Simulation summary

With DFT-PBE, we obtain for the (100) surface of HfTiCSi in No. 31 (film thickness 6.1 Å) a work function Φ of 3.15 eV.